non-crystalline InGaZnO<sub>4</sub> formed by cooling at 270 kelvin per picosecond, Zn atom (neighbours O at 1.92, 1.97 and 1.98 Å; nearest metal Zn at 2.82 Å; 2.09 Å from the defect) at an O vacancy (charge +1; the missing O was bonded to 1 In, 1 Ga and 2 Zn; nearest metals Ga at 1.6 Å, Zn at 2.1 Å, In at 2.3 Å, Zn at 2.7 Å and Ga at 3.4 Å) by LAK on r2SCAN geometries (remark: not checked against measurements; a learned potential made the glass; the structure isn't a minimum in HSE06; the isotropic part lacks core polarization; this form is never the stable one in HSE06) => contact hyperfine coupling to the Zn-67 nucleus 91.0 MHz, principal ⁶⁷Zn hyperfine coupling constant of smallest magnitude 82.0 MHz, zinc-67 principal hyperfine parameter A of intermediate magnitude 84.0 MHz, ⁶⁷Zn HFC tensor principal value of greatest magnitude 106 MHz
a single Rh adatom on Ru(0001) by RPBE (remark: the same calculation in r2SCAN+rVV10 missed its lab check on barriers) => lowest hopping diffusion barrier 0.367 eV
initially bare Mo(100), after adsorbing 1.3 N per nm², 0.79 nm² cell by r2SCAN+rVV10 (remark: r2SCAN+rVV10's magnetism here may be an artefact) => Q<sub>Bader</sub> (mean) of added N bound to 5 Mo -1.43 e, mean N-Mo bond length for added N bonded to 5 Mo 2.148 Å
Si (silicon), complex of a substitutional indium impurity and a vacancy (In<sub>Si</sub>–V<sub>Si</sub>), charge -1, spin 1, about D3d symmetry, nucleus: Si with 4 Si at 2.35 to 2.36 Å, 3.91 Å from the atom with the most spin, mean of 12 alike by r2SCAN on HSE06 geometries (remark: rough, as it's sensitive to the k-mesh; the isotropic part lacks core polarization) => isotropic hyperfine constant a(²⁹Si) -5.61 MHz, axial spin-dipolar term b of the ²⁹Si A-tensor (A∥ = a<sub>iso</sub> + 2b) -1.33 MHz
pristine monoclinic HfO<sub>2</sub>(001), C atom (bonded to H and 2 C) of intact adsorbed acetylacetone (enol), 0.95 nm⁻² coverage by PBEsol ΔSCF on r2SCAN+rVV10 geometries (remark: not checked against measurements; the surface is metastable, as it has a lower form; at best metastable, as a reacted form is lower; a bond of the surface opens) => C 1s core-level shift with respect to the C bound to H and 2 C atoms in gaseous Hacac -0.71 eV
a-Si<sub>3</sub>N<sub>4</sub> slab terminated by NH<sub>2</sub> (4.3 nm⁻²) and NH (4.3 nm⁻²), reaction [C5H7O2]* + Mo(MeCp)(CO)2(NO) → [C5H7O2]Mo(MeCp)(CO)(NO)* + CO (Mo(MeCp)(CO)2(NO) = dicarbonyl(methylcyclopentadienyl)(nitrosyl)molybdenum) at a full inhibitor layer of acetylacetone (enol) (bound by Hacac + NH2* → C5H7O2* + NH3; 3.4 per nm²), less one molecule per cell,, A = 1.16 nm², P = 10 Pa by transition-state theory on HSE06-D3(BJ)//r2SCAN+rVV10 (remark: not checked against measurements; its edge-sharing tetrahedra may be unusually reactive; one patch of a glass that a learned potential made; the slab has a lower form; with estimated vibrations) => Arrhenius activation energy for product desorption into the gas phase at 250 °C 0.15 eV, log10 of the first-order rate constant for desorption of the gaseous product in s⁻¹ at 250 °C 12.4
amorphous SiO<sub>2</sub> with 4.1 OH groups per square nanometer, reaction O-H* + O-SiPh(OMe)2* → (O)2SiPh(OMe)* + MeOH (later ligand exchange; following O-H* + SiPh(OMe)3 → O-SiPh(OMe)2* + MeOH; the grafted Si is bonded to one O of the surface), 1.45 nm² supercell by transition-state theory on HSE06-D3(BJ)//r2SCAN+rVV10 (remark: r2SCAN+rVV10 missed its lab check on barriers; a lower path may exist; may be largely strain; one patch of a glass that a learned potential made) => log10 of k in 1/s for the activated step at a temperature of 100 °C -13.3, log10 of k in 1/s for the activated step at a temperature of 200 °C -7.9, log10 of k in 1/s for the activated step at a temperature of 300 °C -4.4, log10 of k in 1/s for the activated step at a temperature of 400 °C -2.0
α-Al2O3 [R-3c], interstitial Fe, charge +1, spin 3/2, about Ci symmetry, nucleus: O with 4 Al at 1.88 to 2.04 Å and 1 Fe at 2.08 Å, 2.08 Å from the atom with the most spin, mean of 2 alike by r2SCAN on HSE06 geometries => eQV_zz/h at the ¹⁷O nucleus 1.71 MHz, atomic spin population (Voronoi partitioning) 0.041 electrons
Ir(111)-(2×2) with 0.25 ML of O in fcc sites, surface Ir atom (bonded to 9 Ir, and to O of the adsorbate; 1.2 Å below the adsorbate-free surface's top heavy atom) beside intact adsorbed acetic acid, 0.98 nm⁻² coverage by r2SCAN+rVV10 (remark: at best metastable, as a reacted form is lower) => shortest Ir-Ir bond distance 2.71 Å, longest Ir–Ir bond length 2.74 Å, Ir–O bond length to the adsorbate 2.12 Å